- orthorhombic Ag5CoSn2 (Pmm2), 2.5 GPa: DFT (PBE) density of states at the Fermi level 0.564 states/eV per atom, spin polarisation near the Fermi level -52.21 %, largest spin moment on one atom 1.218 μB
- monoclinic FeS2Se2Ti2 (C2/m): PW91 density of states at the Fermi level 0.526 states/eV per atom
- orthorhombic S2SiTi (Pmm2): TPSS density of states at the Fermi level 0.174 states/eV per atom, mean Fermi velocity 4.513 10⁵ m/s
- orthorhombic TaTi (Cmmm): LDA+SOC density of states at the Fermi level 1.699 states/eV per atom, mean Fermi velocity 3.587 10⁵ m/s
- InAlSn4N2 (P-6m2): vdW-DF2 (remark: doubtful) density of states at the Fermi level 0.353 states/eV per atom
- tetragonal O6OsPbSrZr (I-4): DFT (PBEsol) density of states at the Fermi level 0.262 states/eV per atom, spin polarisation near the Fermi level -87.94 %, largest spin moment on one atom 1.396 μB
- tetragonal Hf3O6Sr (P4/mmm): DFT (PBEsol) density of states at the Fermi level 0.536 states/eV per atom
- Ir2TlPb2 (P-3m1), +2.4% uniaxial strain along [0001]: DFT (PBE) density of states at the Fermi level 0.359 states/eV per atom
- tetragonal Co2Sn2Zr (I4/mmm): DFT (r2SCAN) density of states at the Fermi level 0.628 states/eV per atom
- trigonal MnSb2W (P-3m1): LAK (remark: doubtful: the k-mesh, or the interpolation on it, may be too coarse) density of states at the Fermi level 0.349 states/eV per atom, mean Fermi velocity 6.517 10⁵ m/s, spin polarisation near the Fermi level 7.98 %
- Ba2CuTe3 (P-6), at 8 GPa: LAK (remark: doubtful) density of states at the Fermi level 0.226 states/eV per atom
- rhombohedral NbO6Sc2Sr (R32): DFT (r2SCAN) density of states at the Fermi level 0.523 states/eV per atom
- Mo2AlCu (Pmm2), at 8 GPa: RPBE density of states at the Fermi level 0.655 states/eV per atom, mean Fermi velocity 3.620 10⁵ m/s
- Ag2O (P-3m1), on the lattice of Ag2F: PBE+D3+SOC density of states at the Fermi level 1.075 states/eV per atom, mean Fermi velocity 1.992 10⁵ m/s
- tetragonal PbSZr (P4/nmm), 1.5 GPa: optB88-vdW (remark: doubtful) density of states at the Fermi level 0.366 states/eV per atom
- Cu3Au-type InPt3: DFT (PBE) density of states at the Fermi level 0.844 states/eV per atom, mean Fermi velocity 3.754 10⁵ m/s